When trigonal W₃VS₆Se₂ [P3m1, trigonal] is calculated with DFT-LDA, the density of states within about 0.4 eV of the Fermi level is 0.206 states/eV per atom, the spin polarisation near the Fermi level is -4.70 % and the largest spin moment on one atom is 0.459 μB.

We ran DFT (r2SCAN) on In7NAs3P3 [R3m] and found that its energy of formation is -0.24 eV per atom.

When rhombohedral PdPbI₆ [R3̄m, rhombohedral] (+0.75% equibiaxial strain in (0001)) is calculated with DFT (PBEsol), the computed band gap is 0.00 eV.

When tetragonal K₂LaReN₄ [I4̄, tetragonal] is calculated with hybrid DFT (HSE06) (remark: doubtful: it relaxed to a cell whose proportions differ from the given one's by over 8%), the volume is 20.6 Å³ per atom.